Simulation summary

Calculations on In2 adsorbed on clean wurtzite ZnO(10-10) (putative global minimum, unreacted with the surface) with HSE06+D3(BJ)//r²SCAN+rVV10 (remark: the same calculation in r2SCAN+rVV10 missed its lab check) yield an average energy per atom needed to remove all atoms of the cluster from the surface to vacuum as free atoms of 2.13 eV. With PBEsol, we obtain for a cluster of 3 platinum atoms on an octahedrally coordinated (1T) PtSe2 monolayer (putative global minimum, unreacted with the surface) (remark: the same calculation in r2SCAN+rVV10 missed its lab check; rests on an intact structure that is metastable against reacting with the surface; the program warned about an electronic state) an average energy per atom needed to remove all atoms of the cluster from the surface to vacuum as free atoms of 4.25 eV. Calculations on Pt3 cluster on Rh(111) (putative global minimum, unreacted with the surface) with PBEsol (remark: the same calculation in r2SCAN+rVV10 missed its lab check; the program warned about an electronic state) yield an average energy per atom needed to remove all atoms of the cluster from the surface to vacuum as free atoms of 5.69 eV. Calculations on Co2 cluster adsorbed on the clean (001) surface of monoclinic WO3 (putative global minimum, unreacted with the surface) with HSE06+D3(BJ)//r²SCAN+rVV10 (remark: the same calculation in r2SCAN+rVV10 missed its lab check; an atom lies within the surface) yield an average energy per atom needed to remove all atoms of the cluster from the surface to vacuum as free atoms of 2.73 eV. With PBEsol, we obtain for monolayer MoSe2 with an adsorbed Pt_2 cluster (putative global minimum, unreacted with the surface) (remark: the same calculation in r2SCAN+rVV10 missed its lab check; the program warned about an electronic state; the flat form isn't level) an average energy per atom needed to remove all atoms of the cluster from the surface to vacuum as free atoms of 3.48 eV. With PBEsol, we obtain for a 5-atom Nb cluster on monolayer MoTe2 (lowest form found, unreacted with the surface) (remark: the same calculation in r2SCAN+rVV10 missed its lab check; the program warned about an electronic state) an average energy per atom needed to remove all atoms of the cluster from the surface to vacuum as free atoms of 5.19 eV. Calculations on Nb3 cluster adsorbed on the clean (-111) surface of monoclinic HfO2 (putative global minimum, unreacted with the surface) with rev-vdW-DF2 (remark: the same calculation in r2SCAN+rVV10 missed its lab check; the program warned about an electronic state) yield an average energy per atom needed to remove all atoms of the cluster from the surface to vacuum as free atoms of 5.10 eV. Calculations on Mn_5 cluster adsorbed on a freestanding MoS2 monolayer with a top-side S vacancy concentration of 1/16 (putative global minimum, unreacted with the surface) with rev-vdW-DF2 (remark: the same calculation in r2SCAN+rVV10 missed its lab check; rests on an intact structure that is metastable against reacting with the surface) yield an average energy per atom needed to remove all atoms of the cluster from the surface to vacuum as free atoms of 2.53 eV. Calculations on Nb3 cluster on Ir(111) (putative global minimum, unreacted with the surface) with PBEsol (remark: the same calculation in r2SCAN+rVV10 missed its lab check; the program warned about an electronic state) yield an average energy per atom needed to remove all atoms of the cluster from the surface to vacuum as free atoms of 7.49 eV. With HSE06+D3(BJ)//r²SCAN+rVV10, we obtain for a 6-atom In cluster on α-cristobalite SiO2(101) with 2.4 OSiMe3 and 2.4 OH per nm² (lowest form found, unreacted with the surface) (remark: the same calculation in r2SCAN+rVV10 missed its lab check; may include a change of the surface itself) an average energy per atom needed to remove all atoms of the cluster from the surface to vacuum as free atoms of 1.68 eV. Calculations on a 6-atom Nb cluster on Ru(0001) covered by a full monolayer of H in fcc hollow sites (putative global minimum, unreacted with the surface) with PBEsol (remark: the same calculation in r2SCAN+rVV10 missed its lab check; a larger cell may hold a lower, longer shape; rests on an intact structure that is metastable against reacting with the surface; the program warned about an electronic state; a cluster reacted with the surface in this method) yield an average energy per atom needed to remove all atoms of the cluster from the surface to vacuum as free atoms of 6.45 eV. Calculations on Pt_2 cluster on the clean InP(110) surface (best structure found, including reacted configurations) with rev-vdW-DF2 (remark: the same calculation in r2SCAN+rVV10 missed its lab check; may include a change of the surface itself; an atom lies within the surface; it reacts with the surface, and a lower structure may well be missing; the program warned about an electronic state) yield an average energy per atom needed to remove all atoms of the cluster from the surface to vacuum as free atoms of 5.75 eV. With PBEsol, we obtain for Sn_2/(2×1)-O/W(110) (θ_O = 0.5 ML, O at 3-fold hollow sites) (putative global minimum, unreacted with the surface) (remark: the same calculation in r2SCAN+rVV10 missed its lab check; the program warned about an electronic state) an average energy per atom needed to remove all atoms of the cluster from the surface to vacuum as free atoms of 3.75 eV. With PBEsol, we obtain for a cluster of 4 Sn atoms on the clean W termination of WC(0001) (putative global minimum, unreacted with the surface) (remark: the same calculation in r2SCAN+rVV10 missed its lab check; a larger cell may hold a lower, longer shape; the program warned about an electronic state) an average energy per atom needed to remove all atoms of the cluster from the surface to vacuum as free atoms of 4.76 eV.